Computed values

the reaction NH3* → NH2* + H* on Mo(110) precovered with 8.9 Cl per nm², 1.12 nm² cell
functional: r2SCAN+rVV10//rev-vdW-DF2
remark: not checked against measurements; the layer rearranges into a higher form than its reference, and a lower one may exist
ΔE of reaction with adsorbates at infinite separation: -0.02 eV

gas-phase dissociative ionization e⁻ + Si(nPr) → Si⁺ + nPr + 2 e⁻
functional: B2GP-PLYP-D3(BJ)//ωB97X-D3(BJ)
remark: not checked against measurements
minimum energy thermochemically required for the reaction at 0 K: 10.77 eV

single-layer WSe$_2$ with an amorphous Al$_2$O$_3$ overlayer, O atom (bonded to 3 Al at 1.76 to 1.83 Å; 5.9 Å into the amorphous Al2O3 from the interface) in a stack
functional: PBEsol ΔSCF on HSE06+D3(BJ) geometries
remark: atoms' shifts narrowly missed their lab check; one small model of the interface
core-level shift (CLS) of O 1s from its mean binding energy at interior sites of the amorphous Al$_2$O$_3$: 0.51 eV
initial-state contribution to the O 1s core-level shift relative to the mean line inside the amorphous Al$_2$O$_3$: 0.44 eV
final-state part of the O 1s CLS (vs. a-Al$_2$O$_3$ interior mean): 0.07 eV

InGaZnO$_4$ quenched into the amorphous state at 270 K ps⁻¹, O atom (neighbours Ga at 1.85 Å (which has 4 O), Ga at 1.85 Å (4 O), In at 2.26 Å (5 O); 2.37 Å from the defect) at an O vacancy (charge +2; the missing O was bonded to 2 Ga and 1 Zn; nearest metals Ga at 2.1 Å, Ga at 2.7 Å, Zn at 2.7 Å, Ga at 3.4 Å and Zn at 3.9 Å)
functional: HSE06 ΔSCF on r2SCAN geometries
remark: not checked against measurements; a learned potential made the glass; without the cell's charged background, about 0.2 eV higher per unit of positive charge
O 1s core-level binding energy shift relative to the O average in the defect-free film: 1.02 eV